Calculated properties

reaction Al(dmap)Cl2* → AlCl2* + dmap* on Al/Cu-terminated η2-CuAl(001) (axes b < c < a), dmap: 1-dimethylamino-2-propoxide by rev-vdW-DF2 (remark: the surface itself rearranges; DFT didn't follow the whole path) => Al-O distance in the transition state (breaking bond) 2.82 Å, magnitude of the transition state's imaginary frequency (rigid slab) 98 cm-1, net Bader charge on the adsorbate in the transition state -0.86 e, zero-point correction to the forward barrier -0.05 eV